Al2 Bi3 Ga1 H3 Rb3 in #146
functional: r²SCAN+D3(BJ)
remark: doubtful: it includes the strain energy of another functional's geometry
formation energy referenced to the P3m1 phases of RbGaBiH and RbAlBiH: 1.871 meV/atom

Al1 Bi3 Ga2 H3 Rb3 in #146
functional: DFT (LDA)
remark: doubtful: it includes the strain energy of another functional's geometry
formation energy referenced to the P3m1 phases of RbGaBiH and RbAlBiH: 2.255 meV/atom